First-principles data

* amorphous In-Ga-Zn oxide (In:Ga:Zn = 2:1:3), Zn atom (bonded to 4 O; 3.47 Å from the defect) at an O vacancy (charge +2; the missing O was bonded to 2 In and 2 Zn; nearest metals Zn at 2.1 Å, In at 2.3 Å, In at 2.3 Å, Zn at 2.4 Å and Zn at 3.5 Å): DFT (r2SCAN) (remark: such values missed their lab check; a learned potential made the glass) electric quadrupole interaction constant C_Q(⁶⁷Zn) 33.7 MHz, EFG tensor asymmetry 0.39
* amorphous gallium zinc oxide with an atomic Ga:Zn ratio of 1:2, Zn atom (bonded to 4 O; 3.26 Å from the defect) at interstitial H (charge -1; as H on metal; nearest metals Zn at 1.7 Å, Zn at 1.8 Å, Zn at 1.9 Å, Zn at 2.6 Å and Zn at 3.3 Å): DFT (r2SCAN) (remark: such values missed their lab check; a learned potential made the glass; usually not the lowest form at this charge) electric quadrupole interaction constant C_Q(⁶⁷Zn) 20.6 MHz, EFG tensor asymmetry 0.41